## otherwise clean GaAs(111)A-2×2, reaction AsH3(g) + Cl* → AsH2* + HCl(g) (exchange with a surface group; the molecule's H atom bonds to the surface group's Cl atom, and the rest of the molecule stays on the surface) at a surface Ga atom, H* on an As next to the site, 1.66 nm² cell
ωB97M-V//r²SCAN+rVV10 results
remark: not checked against measurements
surface reaction barrier from the adsorbed reactant, E_act: 1.50 eV
transition-state energy relative to the separated reactants: 0.95 eV
E_a,rev (from adsorbed products): 0.36 eV
overall kinetic barrier for reaction and desorption (largest cumulative climb between any state and a later one): 1.59 eV

## shorted capacitor with N-ended TiN(111) electrodes on both sides of monoclinic (P21/c) Hf0.5Zr0.5O2 (001), 8 cation planes thick, ordered alloy, clamped to the polar phase's lattice, twofold axis a along the polar phase's long axis, rock-salt TiN strained to fit the film, abrupt single-domain model, at the narrower of its two interfaces
r²SCAN+rVV10 results
remark: not checked against measurements; an electrode reconstructed; the film reconstructed here
Hf(film)–Ti(electrode) contacts per unit interface area: 8.8 per nm²
minimum Hf(film)–Ti(electrode) interatomic distance d_min: 2.98 Å
average Hf(film)–Ti(electrode) contact distance: 3.49 Å
Zr(film)–Ti(electrode) contacts per unit interface area: 2.5 per nm²
minimum Zr(film)–Ti(electrode) interatomic distance d_min: 3.16 Å
average Zr(film)–Ti(electrode) contact distance: 3.42 Å

## OH-terminated α-cristobalite SiO2(101) with 4.9 single Si-OH groups per nm², band of the bend of OH bonded to Si (mixed with the Si-O stretch of OH bonded to Si; motion of the slab's own bonds; one mode per cell) at the reacting site before the step B-O-H* + Hf(NMe2)4 → B-O-Hf(NMe2)3* + HNMe2 (earlier: BCl3 binds at O-H and loses Cl as HCl, then H2O replaces the grafted group's Cl with OH, releasing HCl (twice)), simulation cell of 1.6 nm²
rev-vdW-DF2 results
remark: not checked against measurements
surface-normal component of the infrared intensity per cell: 33 km/mol

## monoclinic hafnia (P2_1/c), Al substitutional on Hf adjacent to a W substitutional on Hf (Al_Hf–W_Hf), q = +1
r2SCAN results
remark: such values missed their lab check
O 1s BE shift vs. defect-free bulk in the initial-state approximation (single atom 2.9 Å from the defect centre, higher-valued of 2 environments at this distance): 0.20 eV
initial-state ΔE_B(O 1s), defective minus perfect crystal, for a single atom 3.1 Å from the defect centre (lower signed value of 2 site types there): -0.05 eV
O 1s BE shift vs. defect-free bulk in the initial-state approximation (single atom 3.1 Å from the defect centre, higher-valued of 2 environments at this distance): 1.05 eV
initial-state O 1s core-level binding energy shift relative to the pristine crystal for an atom 3.2 Å from the defect center: 0.51 eV
initial-state ΔE_B(O 1s), defective minus perfect crystal, for a single atom 3.7 Å from the defect centre (lower signed value of 2 site types there): 0.01 eV
O 1s BE shift vs. defect-free bulk in the initial-state approximation (single atom 3.7 Å from the defect centre, higher-valued of 2 environments at this distance): 0.77 eV

## GaN(0001), with NH2 on three in four of the top Ga atoms and NH3 on the rest, O atom (in C2H3O2, which has no bond to the surface; bonded to C; accepting 2 H bonds from N; one of 2 alike) of reacted acetic acid (split into C2H3O2 (with no bond to the surface) and H (on N)), coverage 0.95 per nm²
r²SCAN+rVV10 results
remark: the slab has an unscreened polarization field; other products may be lower
r(O-C): 1.25 Å
shortest H···acceptor distance among hydrogen bonds accepted from N: 1.99 Å
height relative to the topmost heavy atom of the surface before adsorption: 2.2 Å

## monolayer PtS2 on a polar monolayer of α-In2Se3-type Ga2Te3, 2×2 on √3×√3 cells, rotated by 30°, the polar layer strained to fit, as the polar layer's dipole switches from away from PtS2 to toward it
rev-vdW-DF2 with spin-orbit coupling results
remark: not checked against measurements; rough, as the gap is nearly or fully closed
change in the atom-averaged electrostatic potential difference V(PtS2) − V(polar layer): 0.530 V

## monoclinic ZrO2 (P21/c), vanadium (V, which isn't a vacancy) on Zr's site, net spin 0 μB at charge +1 and 1 μB at charge 0
HSE06 results
remark: such barriers missed their lab check, and real ones can be far lower
activation barrier for capture of an electron at charge +1, Marcus model: 1.17 eV

## diffusion of C along the Cu(111)–TaN(0001) coincidence boundary, with N-terminated WC-type TaN, 4:3 lattice match, 30° rotation, strains of -0.6% and -0.6% in TaN
PBEsol results
remark: the same calculation in r2SCAN missed its lab check; an idealized interface
diffusion activation energy along [-101], including any defect formation: 1.36 eV
diffusion activation energy along [1-21], including any defect formation: 1.36 eV
activation energy difference relative to bulk diffusion, along the easiest direction: 0.16 eV
ΔQ + E_seg for the direction of lowest activation energy, with ΔQ = Q_gb − Q_bulk: -0.13 eV

## elementary step HCHO* → CH2* + O* on Cl-covered Ir(111) with 7.8 preadsorbed Cl atoms per nm², A = 1.03 nm²
harmonic transition-state theory on r²SCAN+rVV10//rev-vdW-DF2 results
remark: the same calculation in rev-vdW-DF2 missed its lab check on clean surfaces' barriers; the barrier may be too high, as the path starts above the reactants' lowest state; the search may have missed a lower arrangement of the layer; a lower path, on which other bonds change too, may exist
log10 of the reactive sticking probability at 300 °C, assuming no blocking by the layer: -20.6

## 1L Ga2SSe2 (α-In2Se3 prototype, bottom→top Se-Ga-S-Ga-Se), in a form with both metals fourfold, on the polar form's lattice
LDA results
remark: not checked against measurements
ΔE relative to the polar phase: 88.32 meV per 5-atom cell

## Ge-substituted perovskite BaZrO3 (1 Ge on Zr sites per 8 formula units), space group C2/m, zero stress, pseudocubic axes with a ≤ b ≤ c
LDA results
remark: the same calculation in PBEsol on the r2SCAN+rVV10 structure missed its lab check; its symmetry isn't settled
optical relative permittivity parallel to a: 4.91
electronic dielectric constant ε_∞ along b: 4.93
optical-frequency dielectric constant for E ∥ c: 4.93

## clean copper (110) surface, reaction WCl5 → WCl4* + Cl* (dissociative adsorption), surface supercell of 1.08 nm²
r²SCAN+rVV10 results
remark: this method missed its lab check on barriers
surface reaction barrier from the adsorbed reactant, E_act: 0.17 eV
transition-state energy relative to the separated reactants: -4.03 eV
barrier for the reverse reaction: 0.03 eV

## freestanding rutile-type GeO2 (P42/mnm) nanosheet with (110) faces and a thickness of 6 cation layers, 2×1 cell with bare faces: 1 Si substituted for Ge, 36 Å² cell, dopant layer = outermost cation layer
PBEsol on r²SCAN+rVV10 geometries results
remark: the same calculation in r2SCAN+rVV10 missed its lab check
Si segregation energy relative to the slab centre (negative if favourable): 0.208 eV per Si

## beta-gallium(III) oxide, Zr substitutional on Ga adjacent to a H interstitial (Zr_Ga–H_i), Ga site with CN = 6, q = 0, Cs defect geometry
r2SCAN results
H–Ga separation averaged over 2 neighbours of the defect's hydrogen atom (80-site supercell, single-k-point sampling): 1.827 Å
net μ_spin: 0 μB

## germanium (Ge) (Fd-3m), ordered C-for-Ge substitution (1 per 16 Ge sites), neutral Ge15C supercell, space group F-43m, (111)[11-2] shear, all other stress components relaxed
PBEsol results
remark: not checked against measurements; earlier instabilities weren't tested
theoretical shear strength at the first true-stress peak: 4.26 GPa
shear strain (engineering) at peak stress: 21 %
solute-induced relative change in the ideal shear strength (ISS) of the host: -10.1 %

## amorphous In-Ga-Zn oxide (In:Ga:Zn = 1:4:1), In atom (bonded to 5 O at 2.12 to 2.18 Å), defect-free, quenched sample 5
LAK on r²SCAN geometries results
remark: such values missed their lab check, which had only other elements; a learned potential made the glass
quadrupole coupling constant C_Q of ¹¹⁵In: -187 MHz

## 4H-SiC(0001) with one Si–H bond at every outermost Si atom, band of the symmetric N-C stretch of CH3 bonded to N (mixed with the rock of CH3 bonded to N; 3 modes per cell) at the reacting site after the step Si-H* + Hf(NMe2)4 → Si-Hf(NMe2)3* + HNMe2, simulation cell of 1.0 nm²
PBEsol results
remark: not checked against measurements; the product may have lower forms; rough, from few k-points
IR band intensity per simulation cell (sum over both field directions parallel to the surface): 370 km/mol

## substitutional Mo on the Si sublattice at the (211) twin boundary in C11b WSi2, solute concentration at the boundary of 1 atom/0.85 nm²
RPBE results
remark: not checked against measurements
solute-induced change in the work of separation per solute atom in the Rice-Wang model, solute staying where cleavage leaves it (negative = embrittling): 0.51 eV

## the reaction Ru(hfac)2(CO)2* + O* → Ru(hfac)(CO)2* + CF3C(O)2CHC(CF3)O* on Ru(0001) precovered with 5.0 O per nm², 1.59 nm² cell, hfac: hexafluoroacetylacetonate
optB88-vdW//rev-vdW-DF2 results
remark: the same calculation in rev-vdW-DF2 missed its lab check on clean surfaces' barriers; only an estimate, as no saddle converged; the clean surface's cell may differ in width; the clean surface's value is doubtful; it binds differently on the clean surface
transition-state destabilisation relative to the clean surface, both energies referenced to the gas (positive = less stable): 2.03 eV

## titanium dioxide (TiO2) (P4_2/mnm), cleavage along the (111) plane, rutile-type, corrugated cut interlocking by 0.24 Å, O-terminated on both sides
r2SCAN results
remark: this cut was chosen for its relaxed work, and a flat one may break fewer bonds
bonds cut per unit area of the cleavage plane: 21.0 per nm²

## fifth transition state in the aqueous cleavage of the Si-O bond of Si(NH2)3-OSiH3 (a cluster model of silicon oxynitride) by HF with H3PO4, 3 further explicit waters, etchant at 1 mol/L, its parts already together, associative path; at this point: Si-O breaks and 2 H transfers
B3LYP-D4/C-PCM results
Si(central)–O(leaving) bond length: 2.921 Å
absolute value of the imaginary frequency: 66 cm⁻¹

## amorphous gallium-zinc oxide (1:5 Ga:Zn), O atom (bonded to 1 Ga and 2 Zn; 1.50 Å from the defect) at interstitial H (charge -1; as a hydroxyl; nearest metals Zn at 2.5 Å, Zn at 2.5 Å, Zn at 2.6 Å, Zn at 2.6 Å and Zn at 2.9 Å)
r2SCAN results
remark: such values missed their lab check; a learned potential made the glass; it may ionize in a larger cell; metals trap two of the electrons, and in HSE06 such forms are almost never as stable as charge +1; includes a lasting rearrangement of the glass
¹⁷O quadrupolar coupling constant C_Q: 2.51 MHz
η_Q: 0.31

## I-covered Al(100) at a coverage of 9.4 I atoms/nm², starting from the clean surface, cell area 1.27 nm²
r²SCAN+rVV10 results
remark: a rebuilt layer, which a real surface needn't reach
mean net atomic charge (Bader) before modification, surface Al that gains 1 added I neighbours: 0.00 e
average backbond length to Al before the modification for surface Al bound to 1 of the added I (intact backbonds only): 2.844 Å
⟨d(Al–Al)⟩ of the intact back bonds after modification for surface Al bonded to 1 of the added I atoms: 2.793 Å

## Co(tmeda)Cl2 adsorbed on Si-terminated CoSi2(111), tmeda: tetramethylethylenediamine
detailed balance with unit sticking on optB88-vdW//rev-vdW-DF2 results
remark: the same calculation in rev-vdW-DF2 missed its lab check on binding energies; some starts fell apart, so it may be short-lived
log10 of the desorption rate constant in s⁻¹ at 200 °C: -5.0
log10 of the desorption rate constant in s⁻¹ at 300 °C: -0.8
log10 of the desorption rate constant in s⁻¹ at 400 °C: 2.1